Computed values

Na5CoSO2 (P4/mmm), biaxial ε∥ = -0.5%, (001) plane by PBE -> relative change in the (001) interplanar spacing 0.214 %
In5N2P2As (I-4m2), biaxial ε∥ = +1%, (001) plane by PBEsol -> relative change in the (001) interplanar spacing -1.291 %
Mo3P (molybdenum phosphide) (I-42m), biaxial ε∥ = -2.4%, (001) plane by r2SCAN -> relative change in the (001) interplanar spacing 2.336 %
YBaCuRuO5 (P4mm), +0.8% biaxial strain in the (001) plane by PBEsol -> relative change in the (001) interplanar spacing -0.762 %
CrWVO6 (chromium tungsten vanadium oxide) (P-42_1m), biaxial ε∥ = -1.2%, (001) plane by PBEsol -> relative change in the (001) interplanar spacing 1.087 %
CoNi4Si10 (cobalt nickel silicide) (I4/m), biaxial ε∥ = -2%, (001) plane by r2SCAN -> relative change in the (001) interplanar spacing 2.447 %
CdGa2GeN4 (I-4), biaxial ε∥ = -1.5%, (001) plane by PBEsol -> relative change in the (001) interplanar spacing 1.668 %
TaSiAs (P4/nmm), biaxial ε∥ = -0.5%, (001) plane by PBEsol -> relative change in the (001) interplanar spacing 0.262 %
Cs2Pb2Cl3Br3 (P-4m2), biaxial ε∥ = -1%, (001) plane by PBEsol -> relative change in the (001) interplanar spacing 0.320 %
CrNbO4 (chromium niobium oxide) (I-4m2), biaxial ε∥ = +2%, (001) plane by r2SCAN -> relative change in the (001) interplanar spacing -1.869 %
NdZnSbO (P4/nmm), biaxial ε∥ = -1.5%, (001) plane by LDA -> relative change in the (001) interplanar spacing 1.725 %
LaMn2Si2 (lanthanum manganese silicide) (I4/mmm), biaxial ε∥ = -1.5%, (001) plane by PBEsol -> relative change in the (001) interplanar spacing 1.678 %
BaCaTi2O6 (P4/mmm), +3% biaxial strain in the (001) plane by PBEsol -> relative change in the (001) interplanar spacing -1.666 %
ordered Zr0.5Ti0.5O2 (I-4m2), biaxial ε∥ = -1%, (001) plane by PBEsol -> relative change in the (001) interplanar spacing 1.407 %
intermetallic TiMoAl6 (P4/mmm), biaxial ε∥ = -3.6%, (001) plane by PBEsol -> relative change in the (001) interplanar spacing 1.524 %
HfGeZrTiO8 (I-4), biaxial ε∥ = +0.8%, (001) plane by r2SCAN -> relative change in the (001) interplanar spacing -0.580 %
tetragonal rutile SnO2, biaxial ε∥ = +3.6%, (001) plane by PBEsol -> relative change in the (001) interplanar spacing -2.189 %
intermetallic RuNiAl2 (P4/mmm), biaxial ε∥ = -3%, (001) plane by PBEsol -> relative change in the (001) interplanar spacing 2.593 %
Th2SbN2 (I4/mmm), -3% biaxial strain in the (001) plane by r2SCAN -> relative change in the (001) interplanar spacing 2.407 %
KInSe2 (potassium indium selenide) (I-42d), biaxial ε∥ = -1%, (001) plane by PBE -> relative change in the (001) interplanar spacing 2.256 %
Na3Cu5O4 (sodium copper oxide) (Cm), biaxial ε∥ = -0.8%, (001) plane by PBEsol (remark: doubtful) -> relative change in the (001) interplanar spacing 1.036 %
Ag3Al5 (P4/mmm), +3% biaxial strain in the (001) plane by r2SCAN -> relative change in the (001) interplanar spacing -2.359 %
L10 AuCu, biaxial ε∥ = -0.5%, (001) plane by PBEsol -> relative change in the (001) interplanar spacing 0.734 %
intermetallic Ru4Cu3Al3 (C2/m), biaxial ε∥ = +3%, (001) plane by r2SCAN -> relative change in the (001) interplanar spacing -3.705 %
Mn2Fe2Co10NiPd (I4/mmm), biaxial ε∥ = +1%, (001) plane by PBEsol -> relative change in the (001) interplanar spacing -1.162 %
defect chalcopyrite CdAl2Se4, biaxial ε∥ = +1.6%, (001) plane by PBEsol -> relative change in the (001) interplanar spacing -1.932 %
intermetallic Pt2CuAl6 (I4/mmm), biaxial ε∥ = +1.5%, (001) plane by PBE -> relative change in the (001) interplanar spacing -1.585 %
FeCoB2 (iron cobalt boride) (I-4m2), biaxial ε∥ = -0.75%, (001) plane by PBE -> relative change in the (001) interplanar spacing 0.510 %
intermetallic Mn6FeNi7 (P4/mmm), biaxial ε∥ = -4.5%, (001) plane by PBE -> relative change in the (001) interplanar spacing 9.463 %
InBP2 (P-4m2), biaxial ε∥ = +3%, (001) plane by PBE -> relative change in the (001) interplanar spacing -1.992 %
ordered In0.5Ga0.5N (P-4m2), biaxial ε∥ = -2%, (001) plane by PBE -> relative change in the (001) interplanar spacing 2.199 %
AuO2 (gold oxide) (Cmcm), biaxial ε∥ = -1.5%, (001) plane by PBE+D3(BJ) (remark: doubtful) -> relative change in the (001) interplanar spacing 1.116 %